Calculated properties

Within revPBE, VMnP (space group P4/nmm, tetragonal) (remark: doubtful) is found to have a total magnetic moment per atom of 0.35 μB per atom.
Within r2SCAN, CoAl(001) (space group C2/m, monoclinic) (7.8 Å film) is found to have a total magnetic moment per atom of 0.55 μB per atom.